Computed values

formula & case & functional & remark & result \\
\hline
w-GaN with 12.5% Zr and 4.17% compensating vacancies on the cation sublattice & 0 GPa, Ga40Zr6N48 quasirandom supercell, single configuration, one polar domain & r²SCAN & not checked against measurements & piezoelectric constant e33 1.42 C m⁻²; piezoelectric constant e31 -0.36 C m⁻²; piezoelectric constant e15 -0.24 C m⁻²; e31,f piezoelectric coefficient of a substrate-clamped film -0.86 C m⁻² \\
Ga,Nb-codoped polar orthorhombic ZrO2 (Pca2₁) with 6.25% Ga and 6.25% Nb on the cation sites & zero stress, single Zr28Ga2Nb2O64 SQS, single domain, axis 1 ∥ long axis, axis 3 ∥ P (fluorite reference) & r2SCAN+rVV10 & not checked against measurements & piezoelectric constant e33 -1.87 C m⁻²; piezoelectric constant e31 -2.50 C m⁻²; piezoelectric constant e32 -2.28 C m⁻²; piezoelectric constant e15 -0.36 C m⁻²; piezoelectric constant e24 0.89 C m⁻² \\